At the DFT (r2SCAN) level, monoclinic Co2Zr3Sc2 (space group C2/m) shows a minimum first-shell distance around Zr of 2.526 Å and a largest Zr–ligand distance in the first coordination shell of 2.782 Å.